DFT results

| compound | system | functional | remark | result |
|---|---|---|---|---|
| trisilylamine adsorbed on amorphous Al2O3 with 7.2 OH per nm² | coverage 0.90 × 10¹⁴ cm⁻², molecular state | RPBE-D3//r2SCAN+rVV10 | not checked against measurements; one small patch, and a learned potential made the glass; the surface is metastable, as it has a lower form | adsorption energy, defined as E(adsorbate/surface) − E(surface) − E(free adsorbate) -0.76 eV |
| Co(CO)<sub>3</sub>(NO) on amorphous SiO<sub>2</sub> with 4.1 OH/nm² | coverage 0.69 × 10¹⁴ cm⁻², molecular state | HSE06-D3//r2SCAN+rVV10 | the same calculation in r2SCAN+rVV10 missed its lab check; one small patch, and a learned potential made the glass; the surface is metastable, as it has a lower form | adsorption energy, defined as E(adsorbate/surface) − E(surface) − E(free adsorbate) -0.75 eV |
| SiMe3F adsorbed on bare Si(100), with buckled dimers (p(2×2)) | coverage 0.85 × 10¹⁴ cm⁻², molecular state | HSE06-D3//r2SCAN+rVV10 | the same calculation in r2SCAN+rVV10 missed its lab check; at best metastable, as a reacted form is lower in r2SCAN+rVV10 | adsorption energy, defined as E(adsorbate/surface) − E(surface) − E(free adsorbate) -0.76 eV |
| SiH2(NEt2)2 adsorbed on hydroxylated anatase TiO2(001), with 4.7 terminal OH per nm² | coverage 0.39 per nm², intact | rev-vdW-DF2//r2SCAN+rVV10 | not checked against measurements; the real surface's reconstruction is left out; at best metastable, as a reacted form is lower in r2SCAN+rVV10 | adsorption energy, defined as E(adsorbate/surface) − E(surface) − E(free adsorbate) -0.69 eV |
| adsorbed CF<sub>3</sub> on the hydroxylated (-111) surface of monoclinic ZrO<sub>2</sub>, with 4.5 bridging OH groups per nm² | coverage 0.75 × 10¹⁴ cm⁻², molecular state | RPBE-D3//r2SCAN+rVV10 | not checked against measurements; the gap nearly closes, so it's sensitive to the cell and method; a bond of the surface opens | adsorption energy, defined as E(adsorbate/surface) − E(surface) − E(free adsorbate) -1.02 eV |
| H<sub>2</sub> on fluorinated m-HfO<sub>2</sub>(-111), surface F density 18.3 × 10¹⁴ cm⁻² | coverage 0.76 × 10¹⁴ cm⁻², molecular state | rev-vdW-DF2//r2SCAN+rVV10 | not checked against measurements; the surface is metastable, as it has a lower form | adsorption energy, defined as E(adsorbate/surface) − E(surface) − E(free adsorbate) -0.07 eV |
| SiMe2(NMe2)2 adsorbed on amorphous InGaZnO4 with 6.9 OH per nm² | coverage 0.86 per nm², intact | ωB97M-V//r2SCAN+rVV10 | not checked against measurements; one small patch, and a learned potential made the glass; the surface is metastable, as it has a lower form; a bond of the surface opens | adsorption energy, defined as E(adsorbate/surface) − E(surface) − E(free adsorbate) -1.25 eV |
| MoF<sub>6</sub> on H/Mo(321) at an H precoverage of 10.8 atoms/nm² | 1.11 nm² surface supercell | RPBE//rev-vdW-DF2 | the same calculation in rev-vdW-DF2 missed its lab check on clean surfaces; an adsorbed state may be short-lived; a ligand has nearly left the adsorbed molecule | energy of adsorption (negative = exothermic) -1.02 eV |
| SiHCl<sub>3</sub> on the Ge(100)-(2×1):H surface, one H on every dimer atom | coverage 0.78 × 10¹⁴ cm⁻², molecular state | HSE06-D3//r2SCAN+rVV10 | not checked against measurements | adsorption energy, defined as E(adsorbate/surface) − E(surface) − E(free adsorbate) -0.47 eV |
| Ti(OEt)4 adsorbed on bare C54-TiSi2(001) | coverage 0.64 per nm², intact | r2SCAN+rVV10 | not checked against measurements; the thin slab distorts; counts from the monomer, though the vapour can be largely dimers; the surface is metastable, as it has a lower form | adsorption energy, defined as E(adsorbate/surface) − E(surface) − E(free adsorbate) -3.97 eV |
| atomic S adsorbed on bare CoSi2(111), ending in a Si-Co-Si trilayer | at an adsorbate coverage of 0.91 per square nanometre | r2SCAN+rVV10 | not checked against measurements; a bond of the surface opens | adsorption energy, defined as E(adsorbate/surface) − E(surface) − E(free adsorbate) -4.91 eV |
| HCl on the unhydrogenated diamond(100) (2×1) surface with symmetric C–C dimers | coverage 0.99 × 10¹⁴ cm⁻², molecular state | RPA+rSE@PBEsol//r2SCAN+rVV10 | not checked against measurements; probably bound too strongly, as single excitations are large; at best metastable, as a reacted form is lower in r2SCAN+rVV10 | adsorption energy, defined as E(adsorbate/surface) − E(surface) − E(free adsorbate) -0.12 eV |